Task: estimate the optB86b-vdW result for Ru4GeSi3 (R3).
Answer: mean atomic volume 13.5 Å³ per atom